FeZrPb in Ima2, #46
functional: r2SCAN
density of states within about 0.2 eV of the Fermi energy: 0.716 states/eV per atom

Zr₂ScN in P6₃/mmc, #194
functional: rMS-RPBEl
density of states within about 0.2 eV of the Fermi energy: 0.988 states/eV per atom

Ir2AgZn5 in I4/mmm, on the lattice of Ir2CuZn5
functional: r2SCAN
density of states within about 0.2 eV of the Fermi energy: 0.314 states/eV per atom

Rh₃Zn in Imm2, #44
functional: v2-sregTM
density of states within about 0.2 eV of the Fermi energy: 0.710 states/eV per atom
mean Fermi velocity ⟨v_F⟩: 4.139 10⁵ m/s

Ta₅Bi in Cmmm, #65
functional: PBEsol
density of states within about 0.2 eV of the Fermi energy: 0.723 states/eV per atom

Fe₃Si in Fm3̄m, #225, uniaxially strained by -3% along [111]
functional: HSE06
density of states within about 0.2 eV of the Fermi energy: 0.230 states/eV per atom
spin polarization ratio near the Fermi energy: 1.80 %
largest atomic spin magnetic moment: 2.932 μB
measured: unstrained Fe3Si (DO3, Fm-3m): ordered moment 2.23 μB (for Fe, D site, 8 nearest Fe neighbours, neutron diffraction)

NiCu₃ in Pmm2, #25, with the lattice vectors of AuCu₃
functional: r2SCAN
density of states within about 0.2 eV of the Fermi energy: 0.598 states/eV per atom
mean Fermi velocity ⟨v_F⟩: 4.271 10⁵ m/s

MnRh2In in P4/mmm, +1% biaxial strain in the (001) plane
functional: rMS-RPBEl
density of states within about 0.2 eV of the Fermi energy: 0.587 states/eV per atom
mean Fermi velocity ⟨v_F⟩: 3.120 10⁵ m/s
spin polarization ratio near the Fermi energy: 58.68 %
largest atomic spin magnetic moment: 3.932 μB

W₅Sn in Cmmm, #65
functional: SOGGA
density of states within about 0.2 eV of the Fermi energy: 0.741 states/eV per atom

Cs₂KTiF₆ in Fm3̄m, #225
functional: SCAN
density of states within about 0.2 eV of the Fermi energy: 0.826 states/eV per atom
spin polarization ratio near the Fermi energy: 100 %
largest atomic spin magnetic moment: 0.914 μB

L12 VRh₃
functional: HSE06
density of states within about 0.2 eV of the Fermi energy: 0.384 states/eV per atom
mean Fermi velocity ⟨v_F⟩: 6.510 10⁵ m/s
Voigt–Reuss–Hill shear modulus: 184.5 GPa
Hill-averaged Young's modulus: 458.0 GPa
elastic stiffness c11: 475.7 GPa
elastic stiffness c12: 205.0 GPa

Ta₂BSe₂ in R3̄m, #166
functional: LDA (VWN)
density of states within about 0.2 eV of the Fermi energy: 0.353 states/eV per atom

Ru2Al3 in I4/mmm, at 5 GPa
functional: r²SCAN+SOC
density of states within about 0.2 eV of the Fermi energy: 0.230 states/eV per atom

ordered BaFeRhAs₁.₅P₀.₅ in C2, #5, at p = 4.5 GPa
functional: PBEsol
density of states within about 0.2 eV of the Fermi energy: 0.542 states/eV per atom

ZrTe in P-6m2
functional: PBEsol
density of states within about 0.2 eV of the Fermi energy: 0.142 states/eV per atom

In2B2NAs3 in Amm2, at 6 GPa
functional: BLYP
remark: doubtful
density of states within about 0.2 eV of the Fermi energy: 0.445 states/eV per atom

Co5Pt4 in I4/mmm
functional: rSCAN
density of states within about 0.2 eV of the Fermi energy: 0.828 states/eV per atom
spin polarization ratio near the Fermi energy: -69.93 %
largest atomic spin magnetic moment: 2.097 μB

V₂Cr₂C₃ in C2/m, #12
functional: optB88-vdW
density of states within about 0.2 eV of the Fermi energy: 0.672 states/eV per atom

LiMgPt₃Si in R3m, #160
functional: HSE06
density of states within about 0.2 eV of the Fermi energy: 0.251 states/eV per atom

NbCo₄Ti₅ in P4/mmm, #123
functional: HSE06
remark: doubtful
density of states within about 0.2 eV of the Fermi energy: 0.366 states/eV per atom
spin polarization ratio near the Fermi energy: 17.99 %
largest atomic spin magnetic moment: 1.686 μB

V₂B in I4/mcm, #140, at p = 10 GPa
functional: WC
density of states within about 0.2 eV of the Fermi energy: 0.601 states/eV per atom

CoNi₇ in Fm3̄m, #225, -1.5% isotropic strain within the (001) plane
functional: MVS
density of states within about 0.2 eV of the Fermi energy: 1.382 states/eV per atom
spin polarization ratio near the Fermi energy: -83.46 %
largest atomic spin magnetic moment: 1.937 μB

CaAlBr₆ in Fm3̄m, #225
functional: LDA
density of states within about 0.2 eV of the Fermi energy: 0.824 states/eV per atom

Sc₃C₂ in R3̄m, #166, at p = 15 GPa
functional: SCAN+rVV10
density of states within about 0.2 eV of the Fermi energy: 0.440 states/eV per atom

WNi₅Al₄ in P4/mmm, #123, (001) biaxial strain, ε_∥ = +3%, ε_⊥ = 0
functional: PBEsol
density of states within about 0.2 eV of the Fermi energy: 0.622 states/eV per atom
ΔE vs. the undeformed cell: 26.60 meV atom⁻¹
mean biaxial stress (tension positive): 11.04 GPa

NbWB₂ in Amm2, #38
functional: r2SCAN
density of states within about 0.2 eV of the Fermi energy: 0.352 states/eV per atom

Mn2AlIn in P4/mmm
functional: HISS
density of states within about 0.2 eV of the Fermi energy: 0.289 states/eV per atom
spin polarization ratio near the Fermi energy: 2.00 %
largest atomic spin magnetic moment: 4.490 μB

Sr2Ga2Bi in Cmmm, on the lattice of Sr2Sn2Bi
functional: mBEEF
density of states within about 0.2 eV of the Fermi energy: 0.591 states/eV per atom

Hg₄GeSTe₄ in I4mm, #107, with the lattice vectors of Pb₄GeSTe₄
functional: PBEsol
density of states within about 0.2 eV of the Fermi energy: 0.530 states/eV per atom

Ag₈Tl in I4/mmm, #139
functional: PBEsol
remark: doubtful: the k-mesh, or the interpolation on it, may be too coarse
density of states within about 0.2 eV of the Fermi energy: 0.273 states/eV per atom

CaNiSn in P4/nmm, +1% uniaxial strain along [001]
functional: TPSS
density of states within about 0.2 eV of the Fermi energy: 0.718 states/eV per atom

Co₄Pd₅Ni in P2/m, #10
functional: r2SCAN
density of states within about 0.2 eV of the Fermi energy: 0.861 states/eV per atom
spin polarization ratio near the Fermi energy: -68.18 %
largest atomic spin magnetic moment: 2.119 μB